First-principles data

r²SCAN with a full core hole predicts that an O atom (neighbours Zn at 1.90 Å (which has 4 O), Zn at 2.01 Å (4 O), Zn at 2.02 Å (4 O), In at 2.08 Å (5 O); 2.39 Å from the defect) at an O vacancy (charge +2; the missing O was bonded to 2 In and 2 Zn; nearest metals Zn at 2.1 Å, Zn at 2.5 Å, In at 2.5 Å, Zn at 2.9 Å and In at 2.9 Å) in amorphous In-Zn oxide (In:Zn = 1:3) (remark: such values missed their lab check; a learned potential made the glass; includes a lasting rearrangement of the glass) has a change in oxygen K-edge X-ray absorption onset energy from that of the same atom without the defect of -0.17 eV and an E_centroid(with defect) − E_centroid(without defect) for the same atom's O K-edge absorption of 0.19 eV.